| Formula | Space group | Method | Remark | Hole mass (harmonic mean over directions) [m_e] |
|---|---|---|---|---|
| Fr2KScCl6 | Fm-3m | r2SCAN | doubtful | 2.447 |